Calculations on the band of the O-H stretch of hydrogen-bonded OH bonded to Si (the lower in wavenumber of 2 such; one mode per cell) at the reacting site after the step O-H* + O-Hf(C5H5)(NMe2)2* → (O)2Hf(C5H5)(NMe2)* + HNMe2 (earlier: HfCp(NMe2)3 binds at O-H and loses NMe2 as HNMe2) on amorphous SiO<sub>2</sub> with 4.1 OH/nm² (1.5 nm² per periodic cell) with DFT-PBEsol (remark: one small patch, and a learned potential made the glass; the product may have lower forms) yield a mean bond length ⟨r⟩ of the stretching bonds of 1.014 Å.
Calculations on the band of the N-C stretch of CH2 bonded to C and N (mixed with the rock of CH3 bonded to C; C-C stretch of CH3 bonded to C; the lower in wavenumber of 2 such; one mode per cell) at the reacting site after the step Si-H* + Hf(NEtMe)4 → Si-Hf(NEtMe)3* + HNEtMe on hydrogen-terminated silicon (100)-(2×1) with one hydrogen atom at each end of every dimer (1.2 nm² per periodic cell) with r2SCAN+rVV10 (remark: the product may have lower forms) yield a mean bond length ⟨r⟩ of the stretching bonds of 1.456 Å, a Cartesian interatomic force constant along the bond of 18.4 eV/Å² and a relative weight of the specified vibration in the band of 24 %.